First-principles data

formula & symmetry & method & calculated min. direct gap [eV] & observed \\
\hline
Ge$_{2}$SiN$_{4}$ & #9 & HSE06@PBE & 4.252 & - \\
CsCl-type caesium bromide & - & LDA & 4.232 & band gap 7.18 eV \\